First-principles data

Task: estimate the r2SCAN+rVV10 result for TmTl(110) on LiAlSi(110).
Answer: shortest distance across 2.70 Å and interface dipole 0.164 eV

Q: What does r2SCAN+rVV10 give for Zr2InN(0001) on Cr2AlC(0001)?
A: The work of separation is 4.95 J/m², the shortest distance across is 2.65 Å and the contact potential is -0.170 eV.

Task: estimate the r2SCAN+rVV10 result for the MoSSe/W0.75Mo0.25Te2 vdW heterojunction.
Answer: binding energy 17.5 meV/Å², spacing 3.73 Å and interface dipole 0.0570 eV

Q: What does G0W0 with spin-orbit coupling give for Zn3Al2S6 (R3)?
A: The calculated band gap is 4.28 eV.

Task: estimate the r2SCAN result for Sc5Si3 (P6_3/mcm).
Answer: net moment 0.00 μB/atom

Task: estimate the dielectric-dependent PBE0 result for amorphous La2Sn2O7 on GaN (remark: a learned potential made the glass).
Answer: calculated insulator gap 4.46 eV

Q: What does r2SCAN+rVV10 give for SrS2(001) on hexagonal MoTe2(0001)?
A: The work of separation is 0.258 J/m², the shortest distance across is 3.46 Å and the interface dipole is 0.184 eV.

Task: estimate the r2SCAN+rVV10 result for Ia-3 In2O3(110) on F-43m BN(110).
Answer: work of separation 2.13 J/m², shortest distance across 1.48 Å and interface dipole -2.15 eV

Q: What does r2SCAN give for amorphous Ti0.7Ta0.3O2.15 on 4H-SiC (remark: a learned potential made the glass)?
A: The insulator density is 4.47 g/cm³ and the insulator's optical permittivity is 4.28.

Q: What does r2SCAN+rVV10 with HSE06 band edges give for a LiBr(100)/NaLuS2(10-14) junction?
A: The valence offset (film less substrate) is -1.22 eV and the conduction offset (film less substrate) is 1.66 eV.

Q: What does r2SCAN+rVV10 give for PbZrO3(100) on MgAl2O4(110), lattice match 2?
A: The work of separation is 0.985 J/m², the shortest distance across is 1.77 Å and the interface dipole is -0.269 eV.

Task: estimate the r2SCAN+rVV10 result for ScPt(110) on Ga2Se3(010) (remark: this method failed a lab check: work of separation).
Answer: work of separation 1.55 J/m²

Q: What does r2SCAN+rVV10 give for Ti2GaC(0001) on LiRhO2(0001)?
A: The shortest distance across is 2.12 Å and the interface dipole is 2.19 eV.

Q: What does r2SCAN give for the LaSi/AlGaAs2(110) metal-semiconductor junction?
A: The interface energy is -0.642 J/m².

Task: estimate the r2SCAN+rVV10 result for BaS(100) on SnO2(100).
Answer: work of separation 0.564 J/m², shortest distance across 2.80 Å and interface dipole -1.98 eV

Q: What does HSE06 with spin-orbit coupling where it matters, averaged at 300 K, over all directions give for CdZn7Se8 (F-43m)?
A: The mean hole mass in HSE06 is 0.71 mₑ.

Q: What does r2SCAN+rVV10 give for HfB2(10-11) on ScAuSn(110)?
A: The shortest distance across is 2.41 Å and the interface dipole is 0.0836 eV.

Task: estimate the r2SCAN+rVV10 result for P63/mmc Mg(10-11) on R-3m CaGa2As2(10-14) (remark: this method failed a lab check: work of separation).
Answer: work of separation 0.911 J/m²

Task: estimate the r2SCAN+rVV10 with HSE06 band edges result for Nb3B2(100)/Y2SiO5(10-1), lattice match 2 (remark: this method failed a lab check: a barrier's change between two metals on one substrate).
Answer: electron barrier 1.57 eV and hole barrier 4.99 eV

Q: What does r2SCAN+rVV10 give for the monolayer ZrS2/Mo(111) interface (remark: the sheet didn't stay whole)?
A: The unrelaxed work of separation is 2.46 J/m², the spacing is 1.63 Å, the work function of the contact is 4.03 eV and the change of vacuum level on adding the sheet is 1.19 eV.

Task: estimate the HSE06 result for BaCdO2 (Pnma).
Answer: calculated least direct gap 2.40 eV and calculated band gap with spin-orbit coupling 2.28 eV

Task: estimate the r2SCAN+rVV10 with HSE06 band edges result for a K2PaF7(001)/SnO2(110) junction.
Answer: valence offset (film less substrate) -2.44 eV and conduction offset (film less substrate) 0.632 eV

Q: What does r2SCAN+rVV10 give for the monolayer SnSe/Ag(111) interface?
A: The unrelaxed work of separation is 0.865 J/m², the spacing is 2.73 Å, the work function of the contact is 4.53 eV and the change of vacuum level on adding the sheet is -0.396 eV.

Q: What does r2SCAN give for NaCaSi2 (Cmcm)?
A: The energy of formation is -0.33 eV/atom.